Calculated properties

We ran the relaxation of a second structure type (r2SCAN) on In2 Si1 Te1 (I-42d) and found that its DFT bandgap difference (α-NaFeO2 type minus original structure) is -0.79 eV and its ΔV/V0 (original phase → α-NaFeO2 type) is -19.8 %.